galena (PbS), Er-on-Pb substitution, 1 of 16 replaced
functional: r²SCAN
substitution energy E$_{sub}$: -3.14 eV

trigonal VMo$_{2}$TiS$_{8}$ (space group No. 156), Se-on-S substitution (site 2 of 8), 1 of 24 replaced
functional: rVV10
substitution energy E$_{sub}$: 0.61 eV

triclinic Ag$_{2}$Au$_{10}$La (space group No. 2), Ni-on-Au substitution (site 5 of 6), 1 of 20 replaced
functional: r²SCAN
substitution energy E$_{sub}$: 0.91 eV

monoclinic Zr$_{3}$Hf$_{2}$C$_{5}$ (space group No. 12), O-on-C substitution (next to 4 Hf and 2 Zr), 1 of 15 replaced
functional: r²SCAN
remark: doubtful
substitution energy E$_{sub}$: -4.38 eV

trigonal Bi$_{2}$Te (space group No. 164), Sn-on-Bi substitution (site 2 of 3), 1 of 24 replaced
functional: HSE06+D3(BJ)
remark: doubtful: it includes the strain energy of another functional's geometry
substitution energy E$_{sub}$: -0.26 eV

Ca3Ag2Zn (space group P4/mmm), Sc substituting for Ca (next to 4 Ag and 4 Zn), 1 in 12
functional: HSE06
substitution energy E$_{sub}$: -0.08 eV

tetragonal CuAuCa$_{2}$ (space group No. 123), Ag-on-Cu substitution, 1 of 8 replaced
functional: PBEsol
substitution energy E$_{sub}$: -0.58 eV

orthorhombic Cu$_{2}$GeSe$_{3}$ (space group No. 44), Sn-on-Se substitution (next to 2 Cu and 2 Ge), 1 of 15 replaced
functional: r²SCAN
substitution energy E$_{sub}$: 1.02 eV

monoclinic HfScTe$_{4}$ (space group No. 10), Nb-on-Hf substitution, 1 of 4 replaced
functional: HSE06+D3(BJ)
substitution energy E$_{sub}$: 1.33 eV

trigonal ZnPdY (space group No. 157), Sc-on-Y substitution, 1 of 9 replaced
functional: optPBE-vdW
substitution energy E$_{sub}$: 0.30 eV

monoclinic GaAgSTe (space group No. 9), Zn-on-Ga substitution, 1 of 8 replaced
functional: HSE06
substitution energy E$_{sub}$: 0.89 eV

HfZrIr6 (space group P4/mmm), W substituting for Zr, 1 in 4
functional: OFR2
remark: doubtful: it includes the strain energy of another functional's geometry
substitution energy E$_{sub}$: 1.22 eV

Chevrel-phase Mo$_{3}$Te$_{4}$, Cd-on-Mo substitution, 1 of 12 replaced
functional: r²SCAN+SOC
remark: doubtful: it includes the strain energy of another functional's geometry
substitution energy E$_{sub}$: 1.50 eV

LaAlO3 (space group Imma), Ga substituting for Al, 1 in 12
functional: SevenNet-0 (machine-learned potential)
substitution energy E$_{sub}$: 3.25 eV

monoclinic GaI$_{2}$ (space group No. 12), Si-on-Ga substitution, 1 of 8 replaced
functional: SevenNet-0 (machine-learned potential)
remark: doubtful: it includes the strain energy of another functional's geometry
substitution energy E$_{sub}$: 0.95 eV

hexagonal La$_{5}$Sb$_{3}$ (space group No. 193), Ga-on-Sb substitution, 1 of 12 replaced
functional: PET-OMat-S (machine-learned potential)
substitution energy E$_{sub}$: 1.73 eV

monoclinic Al$_{5}$Ga$_{3}$As$_{8}$ (space group No. 6), Si-on-Al substitution (site 2 of 5), 1 of 10 replaced
functional: LDA
remark: doubtful: it includes the strain energy of another functional's geometry
substitution energy E$_{sub}$: 1.83 eV

orthorhombic CuAu$_{2}$Pd$_{5}$ (space group No. 55), Ni-on-Pd substitution (site 3 of 3), 1 of 20 replaced
functional: r²SCAN+rVV10
substitution energy E$_{sub}$: 0.28 eV

trigonal SnMo$_{3}$S$_{6}$Se$_{2}$ (space group No. 156), Al-on-Sn substitution, 1 of 4 replaced
functional: HSE06
remark: doubtful: it includes the strain energy of another functional's geometry
substitution energy E$_{sub}$: -2.08 eV

orthorhombic AlNb$_{4}$C$_{2}$ (space group No. 63), Ge-on-Al substitution, 1 of 4 replaced
functional: HSE06
substitution energy E$_{sub}$: -0.46 eV

tetragonal Hg$_{2}$CdMgTe$_{4}$ (space group No. 121), Zn-on-Hg substitution, 1 of 8 replaced
functional: N12
remark: doubtful: it includes the strain energy of another functional's geometry
substitution energy E$_{sub}$: -0.45 eV

antiperovskite SnBa$_{3}$O (space group No. 221), Ge-on-Sn substitution, 1 of 7 replaced
functional: PBEsol
substitution energy E$_{sub}$: 0.71 eV

WPt2 (space group Immm), Sn substituting for Pt, 1 in 18
functional: PET-MAD-S 1.6 (machine-learned potential)
substitution energy E$_{sub}$: 1.51 eV

rhombohedral GaCr$_{3}$N (space group No. 166), Hg-on-Ga substitution, 1 of 7 replaced
functional: LDA
remark: doubtful: it includes the strain energy of another functional's geometry
substitution energy E$_{sub}$: 1.24 eV

Cr3Si-type AlNb$_{3}$, Au-on-Nb substitution, 1 of 24 replaced
functional: rev-vdW-DF2
remark: doubtful: it includes the strain energy of another functional's geometry
substitution energy E$_{sub}$: -0.62 eV

CaMnIn4Se8 (space group R3m), As substituting for Se (next to 4 In), 1 in 16
functional: HSE06
remark: doubtful: it includes the strain energy of another functional's geometry
substitution energy E$_{sub}$: 1.80 eV

monoclinic Ag$_{2}$AsS$_{3}$ (space group No. 8), Te-on-S substitution (next to 2 Ag and 2 As), 1 of 15 replaced
functional: HSE06
remark: doubtful: the cells may differ in a second way, such as a distortion that only some of them made, so their differences needn't come from the stated change
substitution energy E$_{sub}$: 0.06 eV

monoclinic SnGeS$_{2}$Se$_{2}$ (space group No. 11), Ga-on-Sn substitution, 1 of 4 replaced
functional: optB86b-vdW
remark: doubtful: it includes the strain energy of another functional's geometry
substitution energy E$_{sub}$: 0.28 eV

trigonal MnTiTe$_{4}$ (space group No. 164), Sb-on-Te substitution (next to 3 Ti), 1 of 16 replaced
functional: r²SCAN+rVV10
substitution energy E$_{sub}$: 1.12 eV

2H-BaNiO3 (space group P63/mmc), Mo substituting for Ni, 1 in 6
functional: vdW-DF
remark: doubtful: it includes the strain energy of another functional's geometry
substitution energy E$_{sub}$: -4.30 eV

GaCr$_{2}$C MAX phase (space group No. 194), Ni-on-Ga substitution, 1 of 8 replaced
functional: HSE06
remark: doubtful: it includes the strain energy of another functional's geometry
substitution energy E$_{sub}$: 0.85 eV

monoclinic In$_{3}$Ag$_{2}$Au$_{3}$ (space group No. 12), Pb-on-In substitution (next to 4 Ag and 6 Au), 1 of 9 replaced
functional: optB88-vdW
remark: doubtful: it includes the strain energy of another functional's geometry
substitution energy E$_{sub}$: 0.35 eV